Ge5Si9 [R3m, no. 160], +0.5% equibiaxial strain in (10-10) by GFN1-xTB (tight binding) (remark: doubtful: the gap is so narrow that the bands may be inverted) → directional harmonic mean hole mass ⟨1/mh*⟩⁻¹ 0.266 m_e
Li4LaNbN4 [P2/m, no. 10] by DFT-PBE → directional harmonic mean hole mass ⟨1/mh*⟩⁻¹ 0.507 m_e
InGa2AlO6 [Cm, no. 8], P = 9 GPa by PW91 (remark: doubtful) → directional harmonic mean hole mass ⟨1/mh*⟩⁻¹ 2.258 m_e
GaAl2P2As [Cm] by PBE+D3(BJ) → directional harmonic mean hole mass ⟨1/mh*⟩⁻¹ 0.264 m_e
SnSi3O8 [P2/m], +1.6% biaxial strain in the (001) plane, other dimensions held by DFT-PBE → directional harmonic mean hole mass ⟨1/mh*⟩⁻¹ 1.384 m_e
Sr2OCl2 [Cmmm] by DFT-PBEsol (remark: doubtful) → directional harmonic mean hole mass ⟨1/mh*⟩⁻¹ 1.936 m_e
Mg2YVO6 [Cc, no. 9] by r2SCAN+rVV10 → directional harmonic mean hole mass ⟨1/mh*⟩⁻¹ 5.332 m_e
Ag3PO4 [C2/c, no. 15], +2% equibiaxial strain in (010) by DFT (LDA) → directional harmonic mean hole mass ⟨1/mh*⟩⁻¹ 1.534 m_e
K2SnCSiO7 [P2_1/m, no. 11] by DFT (r2SCAN) (remark: doubtful) → directional harmonic mean hole mass ⟨1/mh*⟩⁻¹ 7.720 m_e
YSc2GaN4 [P1, no. 1] by DFT (LDA) → directional harmonic mean hole mass ⟨1/mh*⟩⁻¹ 0.355 m_e
LaY5Al2O12 [Cm, no. 8], strained +3.38% in shear between [001] and [010] by mBJ (remark: doubtful) → directional harmonic mean hole mass ⟨1/mh*⟩⁻¹ 2.304 m_e
Hf3ZrO8 [P-42m], -2.25% biaxial strain in the (001) plane, other dimensions held by DFT (r2SCAN) → directional harmonic mean hole mass ⟨1/mh*⟩⁻¹ 1.190 m_e, mean in-plane stress σ∥ (positive = tensile) -15.65 GPa